Task: estimate the GLLB-SC result for CaBiAsO6 [P312].
Answer: theoretical band gap 3.7 eV

Task: estimate the HSE06 result for tetragonal BaPbO3 [I4/mcm] (-1% biaxial strain in the (100) plane).
Answer: theoretical band gap 0.4 eV

Q: What does r2SCAN give for cesium hexachloroantimonate [R-3]?
A: The theoretical band gap is 2.4 eV.

Task: estimate the LAK result for BiInO3 [R3c].
Answer: theoretical band gap 3.7 eV